Simulation summary

When In4Al2B2Sb3As5 in P1, #1 is calculated with DFT (PBEsol), the configurational energy (Amm2 ordering taken as zero) is 21.16 meV per atom. We ran DFT (r2SCAN) on WMoO5 in C2/m, #12 (C2/m ordered phase, 86% dissimilar pairs) (remark: doubtful: it includes the strain energy of another functional's geometry) and found that its configurational energy (Amm2 ordering taken as zero) is -14.14 meV per atom. We ran rigid-ion Morse (force field) on BaSrZr2O6 in P4/mmm, #123 (remark: doubtful) and found that its configurational energy (Amm2 ordering taken as zero) is 0.310 meV per atom. When Sr2ScNbO6 in I4/mmm, #139 is calculated with DFT (PBEsol), the configurational energy (Amm2 ordering taken as zero) is -35.62 meV per atom.